Q: What does PET-MAD-S 1.6 (machine-learned potential) give for Ta2GaC in R3m?
A: The volume per atom is 14.1 Å³ per atom.

Task: estimate the PET-OMAD-S (machine-learned potential) result for Ca2Sn2AsP in #99.
Answer: volume per atom 25.7 Å³ per atom

Task: estimate the HLE16 result for LiTaFeSn in #216.
Answer: conduction-band effective mass 0.44 m₀

Task: estimate the SevenNet-l3i5 (machine-learned potential) result for La2NiPtGe4 in #38 (SL with (m, n) = (1, 1)).
Answer: compression modulus 86 GPa

Q: What does hybrid DFT (HSE06) give for Au3GaSe4 in #121 (remark: doubtful: it includes the strain energy of another functional's geometry)?
A: The formation enthalpy is -0.11 eV/atom.

Q: What does SCAN give for WCr2 in #227?
A: The density of states within about 0.4 eV of the Fermi energy is 1.185 states/eV per atom.

Q: What does DFT-PBEsol give for BaSr2Mg in P4mm?
A: The elastic tensor component C33 is 17.08 GPa, the elastic tensor component C44 is 13.81 GPa, the ω_max(Γ) of the simulation cell is 163.7 cm^-1, the ν_H is 0.247, the isotropic aggregate V_P is 2.894 km s⁻¹ and the transverse wave speed c_T in a polycrystalline solid is 1.677 km s⁻¹.

Q: What does DFT (r2SCAN) give for Ni2Zn2Ge in #164?
A: The a-axis lattice constant is 3.946 Å, the c lattice constant is 4.983 Å, the density ρ is 7.928 g/cc, the avg. NN distance r_NN is 2.410 Å and the mean Ni–neighbor distance (11 nearest neighbors) is 2.517 Å.

Q: What does DFT (r2SCAN) give for Ta6FeRu in Amm2 (1 + 1 superlattice)?
A: The volume per atom is 16.4 Å³ per atom.

Task: estimate the DFT-PBEsol result for MoCoRhAl3 in Pmma (2 + 2 superlattice).
Answer: volume per atom 13.1 Å³ per atom

Q: What does DFT (r2SCAN) give for RuSi2 in #123?
A: The density of states within about 0.4 eV of the Fermi energy is 0.285 states/eV per atom.

Task: estimate the DFT-PBEsol result for Ni4In3Sn3 in #13 (SL with (m, n) = (2, 2)).
Answer: formation enthalpy -0.17 eV/atom

Task: estimate the PET-OMAD-S (machine-learned potential) result for LaScPd2Ga2 in #164.
Answer: formation enthalpy -0.86 eV/atom

Q: What does HISS give for Au2MnRhS4 in #3 (SL with (m, n) = (1, 1)) (remark: doubtful: the cell isn't fully relaxed)?
A: The calculated E_g is 0.00 eV.

Q: What does DFT-PBEsol give for FeRuPt in #107 (remark: not the ground state)?
A: The density ρ is 14.95 g/cc, the avg. NN distance r_NN is 2.544 Å, the a-axis lattice constant is 2.665 Å, the c lattice constant is 11.02 Å and the mean Ru–neighbor distance (12 nearest neighbors) is 2.640 Å.

Task: estimate the hybrid DFT (HSE06) result for CsScO2 in #166.
Answer: calculated E_g 3.61 eV